Calculated properties

Task: estimate the r2SCAN+rVV10 result for an O atom (bonded to O, and to 2 Ir of the surface) of intact adsorbed O2 on Ir(111) surface with a 1/4 ML (2×2) oxygen overlayer in fcc hollow sites (coverage = 0.98/nm2).
Answer: bond length O-O 1.42 Å, bond length O-Ir (to the surface) 2.14 Å and height above the adsorbate-free surface's top heavy atom 0.5 Å

Q: What does r2SCAN give for a nearest-neighbor Ge_{Si}–Oᵢ pair in low quartz (SiO₂) (C1 geometry, q = +2)?
A: The bond length O-O (at the defect) is 1.223 Å and the net spin moment is 2 μB.

Q: What does HSE06 at r2SCAN's lattice give for a nearest-neighbor Ti_{Hf}–Oᵢ pair in monoclinic HfO₂ (C1-symmetric defect at the 3-fold O site, q = 0)?
A: The bond length O-O (at the defect) is 1.447 Å.

Q: What does RPBE at r2SCAN's lattice give for a nearest-neighbor Ga_{Al}–Oᵢ pair in sapphire (Al₂O₃) (C1 geometry, q = 0)?
A: The bond length O-O (at the defect) is 1.472 Å.

Task: estimate the PBEsol at r2SCAN's lattice result for a nearest-neighbor Mg_{Zn}–Oᵢ pair in monoclinic InGaZnO₄ (P2/m, #10) (ordered rows of Ga and Zn, defect charge +2, C1 point symmetry).
Answer: bond length O-O (the shortest at the defect) 1.441 Å and mean distance from Mg to 3 O neighbours (for the defect's Mg) 1.944 Å

Q: What does RPBE at r2SCAN's lattice give for Hf on In's site next to interstitial O in bixbyite In2O3 (Ia-3) (charge +1, C1 symmetry)?
A: The bond length O-O (at the defect) is 1.490 Å.